Calculated properties

We ran r2SCAN meta-GGA on CsFrAt₂ [P4/mmm] (ε_biax = +0.8% in the (001) plane) and found that its unit-cell parameter a is 6.785 Å, its c is 4.740 Å, its density ρ is 5.904 g/cm³, its mean NN distance is 4.138 Å, its shortest At–X distance (X in the first shell) is 4.138 Å and its maximum first-shell bond length around astatine is 4.138 Å.